formula & space group & theory & average volume per atom [Å^3/atom] \\
\hline
tetragonal YSe$_2$ & P4/nmm, no. 129 & optB86b-vdW & 23 \\